Relaxed structures from a DFT study of the gas-phase oxidative addition Ir(EtCp)(CO) + NH3 → IrH(EtCp)(NH2)(CO)

They can include metastable forms and fragments. Learned potentials proposed many of the starting structures.

A free molecule (8 C, 12 H, 1 Ir, 1 N and 1 O atoms, singlet), relaxed in ωB97X-D3(BJ):
23
pbc="F F F"
Ir 1.322 -0.45 -0.277
C -2.738 -0.185 0.172
H -3.674 -0.167 -0.406
H -2.305 -1.193 0.077
H -2.996 -0.018 1.231
C -1.766 0.867 -0.351
H -1.542 0.661 -1.412
H -2.213 1.874 -0.293
C -0.448 0.896 0.365
C 0.686 1.675 -0.045
H 0.695 2.394 -0.862
C 1.773 1.399 0.86
H 2.758 1.864 0.846
C 1.321 0.413 1.782
H 1.903 -0.008 2.601
C -0.057 0.11 1.482
H -0.691 -0.586 2.029
C 2.065 -2.122 -0.051
O 2.54 -3.159 0.084
H 2.466 -0.244 -1.345
N 0.222 -1.017 -1.918
H 0.795 -1.037 -2.755
H -0.115 -1.969 -1.816
